(20-1) MnMo2S4 surface (space group C2/m) | r2SCAN+rVV10 | semilocal electron affinity: 4.33 eV | semilocal ionisation energy: 4.60 eV
Nb3B2 (space group P4/mbm) | r2SCAN | bulk modulus: 246 GPa
(010) CaMg2Pt surface (space group Cmcm) | r2SCAN | surface energy: 0.7 J/m2
Sr8Cu3In4N5 (space group Immm) | r2SCAN+rVV10 | shear modulus: 30 GPa | Young's modulus: 77 GPa
CdZn2S3 (space group Cc), start: r²SCAN | G0W0@r2SCAN | least direct gap by G0W0 from r2SCAN: 3.10 eV | excess of the least direct gap over the band gap by G0W0 from r2SCAN: 0.00 eV
Li2PdO3 (space group C2/m) | r2SCAN | shear modulus: 66 GPa | Young's modulus: 168 GPa
(10-10) 2H-YCuO2 surface | r2SCAN | adsorption energy of NH3 on a metal or metalloid ion: -0.82 eV
Li2AgSn2 (space group I41/amd) | r2SCAN+rVV10 | net magnetic moment: 0.0 μB/atom
ZrIr7N16 (space group P1) | r2SCAN | density: 12.18 g/cm³ | energy above competing phases: 387 meV/atom | cohesive energy: 5.31 eV/atom | states at Fermi level: 0.18 per eV per atom
Cu11In9 (space group P2/m) | r2SCAN | net magnetic moment: 0.0 μB/atom
ZrTa2Al4 (space group I4/mmm) | r2SCAN | shear modulus: 101 GPa | Young's modulus: 246 GPa
Tb10In3Sb3 (space group P-62m) | r2SCAN+rVV10 | formation energy: -0.9 eV/atom